diffusion of the Mo self-interstitial along the coincidence interface of tetragonal MoSi2(110) with Ti-terminated TiN(111) (matched at 4:9 surface cells, rotated by 0.1°, TiN strained by 0.9% and 0.6%) was studied in RPBE (remark: the same calculation in r2SCAN missed its lab check; an idealized interface; may depend on the cell's width; the defect's lowest form includes an antisite, and might come apart; a path might leave an antisite behind), where its migration barrier (along [-111]) equals 1.92 eV, its migration barrier (in the plane, perpendicular to [-111]) equals 1.92 eV, its migration barrier in the easiest direction minus the bulk's equals 0.66 eV and its migration barrier in the easiest direction minus the bulk's, plus the segregation energy equals -1.99 eV.
An F atom (bonded to Ta, and to Ru of the surface) of intact adsorbed TaF5 on (2×2)-O/Ru(0001) (0.25 ML, hcp hollow) (coverage 0.99 per nm²) was studied in r²SCAN ΔSCF on r²SCAN+rVV10 geometries (remark: not checked against measurements), where its core-level F 1s binding-energy shift (relative to F bonded to Ta in gaseous TaF5, a mean over 5 such atoms, after adding the adsorbate-free surface's work function) equals -3.32 eV, its initial-state part of the F 1s shift (relative to F bonded to Ta in gaseous TaF5, a mean over 5 such atoms, after adding the adsorbate-free surface's work function) equals -0.64 eV and its final-state (screening) part of the F 1s shift (relative to F bonded to Ta in gaseous TaF5, a mean over 5 such atoms, after adding the adsorbate-free surface's work function) equals -2.68 eV.
A Ga atom (bonded to 4 O at 1.83 to 1.87 Å) in non-crystalline Ga-Zn oxide of metal composition Ga:Zn = 1:5 (defect-free, quenched sample 4) was studied in DFT-r2SCAN (remark: such values missed their lab check; a learned potential made the glass), where its quadrupole coupling C_Q of ⁷¹Ga equals -15.5 MHz and its field-gradient asymmetry η equals 0.37.
I/WSi2(112) (tetragonal, Si termination, O precoverage 14.5 nm⁻²) (1.24 nm² cell) was studied in r²SCAN+rVV10//rev-vdW-DF2 (remark: the same calculation in rev-vdW-DF2 missed its lab check on clean surfaces; the surface itself rearranges; the layer rearranges into a lower form than its reference; may include a further rebuilding of the surface), where its adsorption energy (negative if bound) equals -1.83 eV and its change in adsorption energy from the clean surface (positive if weaker) equals 1.01 eV.
The band of the skeletal bend at C bonded to three C and Hf (mixed with the skeletal bend at CH bonded to two C and Hf; 2 modes per cell) at the reacting site after the step O-H* + Hf(MeCp)2Me(OMe) → O-Hf(MeCp)2Me* + MeOH on α-cristobalite SiO2(101) with a single-silanol density of 4.9 nm⁻² (1.6 nm² cell) was studied in rev-vdW-DF2 (remark: such values missed their lab check in r2SCAN+rVV10; the product may have lower forms), where its harmonic wavenumber (intensity-weighted mean) equals 609 cm-1.
Sn-site Hg in cassiterite (SnO2) (net spin 1 μB at charge -1 and 0 μB at charge -2) was studied in DD-r²SCAN (remark: from an extrapolated curve; such barriers missed their lab check, and real ones can be far lower), where its classical capture barrier from the configuration-coordinate curves (hole capture at charge -2) equals 1.32 eV.
Within r²SCAN+rVV10 on r²SCAN geometries, amorphous Al3O3N with one added W atom (charge +3, Fermi level at mid-gap, mean over cells' lowest sites) (remark: not checked against measurements; a learned potential made the glass) is found to have a solution energy (against bulk W) of 3.95 eV and a solution energy (against a free W atom) of -4.40 eV.
An In atom (with a share of the trapped electrons; neighbours O at 2.09, 2.17 and 2.23 Å; nearest metal Zn at 2.62 Å; 2.74 Å from the defect) at interstitial H (charge -1; as a hydroxyl; nearest metals Zn at 2.3 Å, Zn at 2.5 Å, Zn at 2.7 Å, In at 2.7 Å and In at 2.7 Å) in non-crystalline In-Zn oxide of metal composition In:Zn = 1:3 was studied in LAK ΔSCF on r²SCAN geometries (remark: not checked against measurements; a learned potential made the glass; it may ionize in a larger cell; metals trap two of the electrons, and in HSE06 such forms are almost never as stable as charge +1; without the cell's charged background, about 0.2 eV higher per unit of positive charge), where its core-level In 3d binding-energy shift (relative to its element's mean in the defect-free film) equals -0.57 eV.
the elementary step Mo(C6H6)2* → Mo(C6H6)* + C6H6* over Mo(110) in the presence of 9.1 preadsorbed NH species per nm² (1.75 nm² cell) was studied in rev-vdW-DF2 (remark: this method missed its lab check on clean surfaces' barriers; the layer has a lower arrangement that the search missed; the barrier may be too high, as the path starts above the reactants' lowest state; the saddle has no imaginary mode on a rigid slab; the clean surface's value is doubtful; DFT didn't follow the whole path; it binds differently on the clean surface), where its energy of the transition state less that on the clean surface, both relative to the gas equals 1.79 eV.
gaseous In(O)Me (name: methyloxoindium) was studied in binary-encounter-Bethe (BEB) theory on G0W0 levels//ωB97X-D3(BJ) (remark: not checked against measurements), where its total electron-impact ionization cross section at 10 eV equals 0.239 Å², its total electron-impact ionization cross section at 12 eV equals 0.898 Å², its total electron-impact ionization cross section at 15 eV equals 1.94 Å², its total electron-impact ionization cross section at 20 eV equals 3.89 Å², its total electron-impact ionization cross section at 30 eV equals 6.57 Å² and its total electron-impact ionization cross section at 50 eV equals 9.07 Å².
the reaction SiH2Cl2* → SiHCl2* + H* on Si-terminated IrSi(011) (axes b < a < c) precovered with 2.5 CH2CHCH2 per nm² (1.57 nm² cell) was studied in harmonic transition-state theory on rev-vdW-DF2 (remark: this method missed its lab check on clean surfaces' barriers), where its log10 of the forward rate constant in s⁻¹ (200 °C) equals 4.8, its log10 of the forward rate constant in s⁻¹ (300 °C) equals 6.0, its log10 of the forward rate constant in s⁻¹ (400 °C) equals 6.9, its log10 of the backward rate constant in s⁻¹ (300 °C, per site at unit coverages) equals -5.3 and its log10 of the reaction probability per collision from the gas (300 °C, if the layer doesn't block it) equals -6.8.
An O atom (in C5H7O2; bonded to C, and to 2 Rh of the surface) of the adsorbed product of the step Cu(acac)2 → Cu(acac)* + acac* on bare Rh(111) (coverage 1.01 per nm²) was studied in RPBE ΔSCF on r²SCAN+rVV10 geometries (remark: not checked against measurements; the product may have lower forms), where its core-level O 1s binding-energy shift (relative to O bonded to 2 H in gaseous H2O, after adding the adsorbate-free surface's work function) equals -4.45 eV.